Computed values

Crystal & Symmetry & Method & Remark & Average electronic part of the relative permittivity & Orientationally averaged refractive index in the long-wavelength limit \\
\hline
Ni1 O6 Sr1 Te1 & P312 & DFT-PBEsol & doubtful & 5.581 & 2.362 \\
Cd1 S4 Si1 Tl2 & I$\bar{4}$2m & DFT-PBEsol & doubtful & 7.986 & 2.826 \\